Calculated properties

- fcc Ir Σ11 (113)[11̄0] symmetric tilt grain boundary containing Hf solute, A = 0.86 nm² per solute: r2SCAN (remark: not checked against measurements) free-surface segregation energy from a substitutional site in bulk Ir (negative if bound) (solute at its most stable site on either fracture surface) -0.32 eV
- fluorine segregated at the Ir(111)∥N-terminated wz-AlN(0001̄) coincidence interface, A = 0.77 nm² per solute, coincidence lattice of 4:3 surface meshes, azimuthal rotation 30°, AlN strained by 1% and 1%: r2SCAN (remark: not checked against measurements; an idealized interface, with no sites tried inside the AlN; a lower, rearranged form isn't counted; a lower, rearranged form on a fracture surface isn't counted; the fracture surfaces are metastable; includes a transfer of charge that parted faces wouldn't have) free-surface segregation energy from a substitutional site in bulk Ir (negative if bound) (solute on the AlN fracture surface) -4.17 eV